Simulation summary

Calculations on WFe4Sr5O15 [C2/m] with r2SCAN+U shifted to the HSE06 gap yield a calculated onset above band gap of 0.11 eV, an onset of direct absorption at 10 per μm of 0.91 eV, a direct absorption at 589 nm of 19 per μm and an efficiency of an ideal solar cell 0.5 μm thick by direct absorption of 18.9 %. Calculations on C38H30S2 [P-1] with r2SCAN+rVV10 shifted to the HSE06 gap yield a calculated onset above band gap of 0.00 eV, an onset of direct absorption at 10 per μm of 1.57 eV, a direct absorption at 589 nm of 3.3 per μm and an efficiency of an ideal solar cell 0.5 μm thick by direct absorption of 26.7 %. Calculations on Sr8BaAs6 [R-3] with r2SCAN+rVV10 shifted to the HSE06 gap yield a calculated onset above band gap of 0.41 eV, an onset of direct absorption at 10 per μm of 2.13 eV, a direct absorption at 589 nm of 8.2 per μm and an efficiency of an ideal solar cell 0.5 μm thick by direct absorption of 21.3 %. Calculations on In2BaTe4 [Cccm] with r2SCAN+rVV10 shifted to the HSE06 gap yield a calculated onset above band gap of 0.86 eV, an onset of direct absorption at 10 per μm of 2.72 eV, a direct absorption at 589 nm of 0.024 per μm and an efficiency of an ideal solar cell 0.5 μm thick by direct absorption of 8.3 %. Calculations on NpBi2TlO8 [C2/m] with r2SCAN shifted to the HSE06 gap with spin–orbit coupling yield a calculated onset above band gap of 0.15 eV, an onset of direct absorption at 10 per μm of 1.53 eV, a direct absorption at 589 nm of 6.3 per μm and an efficiency of an ideal solar cell 0.5 μm thick by direct absorption of 27.8 %. Calculations on Bi2AgSe3Cl [P21/m] with r2SCAN+rVV10 shifted to the HSE06 gap yield a calculated onset above band gap of 0.58 eV, an onset of direct absorption at 10 per μm of 1.98 eV, a direct absorption at 589 nm of 18 per μm and an efficiency of an ideal solar cell 0.5 μm thick by direct absorption of 16.7 %. Calculations on Tm2GeI2 [R-3m] with r2SCAN+rVV10 shifted to the HSE06 gap (remark: 4f levels left out) yield a calculated onset above band gap of 0.51 eV, an onset of direct absorption at 10 per μm of 1.07 eV, a direct absorption at 589 nm of 24 per μm and an efficiency of an ideal solar cell 0.5 μm thick by direct absorption of 11.1 %. Calculations on Cu2Mn3CrP6O24 [P1] with r2SCAN+U shifted to the HSE06 gap yield a calculated onset above band gap of 0.06 eV, an onset of direct absorption at 10 per μm of 2.40 eV, a direct absorption at 589 nm of 0.00 per μm and an efficiency of an ideal solar cell 0.5 μm thick by direct absorption of 18.1 %. With r2SCAN shifted to the HSE06 gap, we obtain for NaCrNpO6 [C2/c] a calculated onset above band gap of 0.18 eV, an onset of direct absorption at 10 per μm of 3.28 eV, a direct absorption at 589 nm of 0.00 per μm and an efficiency of an ideal solar cell 0.5 μm thick by direct absorption of 13.2 %. Calculations on ordered Cd0.2Zn0.8Te0.8S0.2 [Imm2] with r2SCAN+rVV10 shifted to the HSE06 gap yield a calculated onset above band gap of 0.16 eV, an onset of direct absorption at 10 per μm of 3.27 eV, a direct absorption at 589 nm of 0.55 per μm and an efficiency of an ideal solar cell 0.5 μm thick by direct absorption of 18.4 %. With r2SCAN+U shifted to the HSE06 gap, we obtain for NiAg4F6 [P4/mnc] a calculated onset above band gap of 0.91 eV, an onset of direct absorption at 10 per μm of 4.89 eV, a direct absorption at 589 nm of 0.00 per μm and an efficiency of an ideal solar cell 0.5 μm thick by direct absorption of 1.7 %. With r2SCAN+rVV10 shifted to the HSE06 gap, we obtain for Be2CeBa2As4 [C2/m] a calculated onset above band gap of 0.45 eV, an onset of direct absorption at 10 per μm of 1.54 eV, a direct absorption at 589 nm of 26 per μm and an efficiency of an ideal solar cell 0.5 μm thick by direct absorption of 19.7 %. With r2SCAN shifted to the HSE06 gap with spin–orbit coupling, we obtain for Ag5BiSe4 [Immm] a calculated onset above band gap of 0.25 eV, an onset of direct absorption at 10 per μm of 1.33 eV, a direct absorption at 589 nm of 39 per μm and an efficiency of an ideal solar cell 0.5 μm thick by direct absorption of 12.2 %. With r2SCAN+rVV10 shifted to the HSE06 gap, we obtain for Bi2SmRb3Te6 [C2/m] (remark: 4f levels left out) a calculated onset above band gap of 0.15 eV, an onset of direct absorption at 10 per μm of 2.53 eV, a direct absorption at 589 nm of 0.00 per μm and an efficiency of an ideal solar cell 0.5 μm thick by direct absorption of 12.2 %. With r2SCAN+U+rVV10 shifted to the HSE06 gap, we obtain for Fe2BaI8 [C2/m] a calculated onset above band gap of 0.18 eV, an onset of direct absorption at 10 per μm of 2.42 eV, a direct absorption at 589 nm of 0.00 per μm and an efficiency of an ideal solar cell 0.5 μm thick by direct absorption of 15.0 %. With r2SCAN shifted to the HSE06 gap, we obtain for K2ReN3 [Cmcm] a calculated onset above band gap of 0.25 eV, an onset of direct absorption at 10 per μm of 1.93 eV and an efficiency of an ideal solar cell 0.5 μm thick by direct absorption of 23.3 %.